Compound & Space group & Functional & Hill shear modulus [GPa] & Young's modulus (Voigt–Reuss–Hill average) [GPa] & Γ-point frequency of the computational cell's topmost phonon branch [cm-1] & Mixing energy relative to Co2VSi3 and Ni2VSi3 in the P-4m2 structure [meV/atom] & Poisson's ratio νH in the Hill approximation & Polycrystalline longitudinal sound velocity [km s⁻¹] \\
\hline
CoNiVSi3 & I212121 & HSE06 & 101.2 & 259.4 & 435.3 & -64.07 & 0.282 & 7.811 \\